DFT results

According to r2SCAN on HSE06 geometries, a Tc atom occupying a Si lattice site (TcSi) in zincblende SiGe (an ordered alloy, charge 0, spin 1/2, about D2d symmetry) has a sum of Ge atomic spin populations of -0.09 electrons, a sum of Si atomic spin populations of 0.09 electrons and a sum of Tc atomic spin populations of 1.00 electrons. According to DD-PBE0 on HSE06 geometries, Y on Ge's site in rutile GeO2 (space group P42/mnm) (charge +1, spin 1, about C2v symmetry) has a sum of Ge atomic spin populations of -0.04 electrons, a sum of O atomic spin populations of 2.05 electrons and a sum of Y atomic spin populations of -0.01 electrons.